- MnFeNi6 (P4/mmm): LDA (remark: doubtful: it includes the strain energy of another functional's geometry) formation energy from the elements 0.0 eV per atom
- rock-salt TiN (Fm-3m), +1.5% uniaxial strain along [110]: GFN1-xTB (tight binding) lowest optical-branch frequency at the BZ center (negative for an imaginary mode) 274.9 cm⁻¹
- Ag4NBr (P-43m, No. 215): revPBE atomic volume 27 Å3/atom
- Co2NiRuSi8 (Pmm2, No. 25): r2SCAN atomic volume 13 Å3/atom
- SnSi3C2Ge2 (Pmm2, No. 25): PET-MAD-S 1.6 (machine-learned potential) (remark: doubtful: it relaxed to a cell whose proportions differ from the given one's by over 8%) formation energy from the elements 0.4 eV per atom
- GeC (R-3m, No. 166), under 6 GPa pressure: PBE+D3 atomic volume 14 Å3/atom
- LiVAsO5 (Pnma), +0.75% uniaxial strain along [100]: PBE total magnetic moment per atom 0.1 μB per atom
- NiAl7 (I4/mmm, No. 139): LDA atomic volume 15 Å3/atom